Simulation summary

With r²SCAN+rVV10, we obtain for the reaction O-GeCl3* + H2O → O-GeCl2(OH)* + HCl (co-reactant's ligand exchange; following O-H* + GeCl4 → O-GeCl3* + HCl; the grafted Ge is bonded to one O of the surface) on hydroxylated α-cristobalite SiO2(101) (single silanols, 4.9 OH/nm²) (in-plane supercell area of 1.63 nm²) a ZPE correction to the activation energy relative to the adsorbed state of -0.09 eV, a zero-point vibrational energy (ZPVE) correction to the transition state energy with respect to the isolated reactants of 0.01 eV, a ZPE contribution to the adsorption energy of the intact reactant of 0.11 eV and a ΔZPVE from isolated reactants to isolated products of -0.03 eV.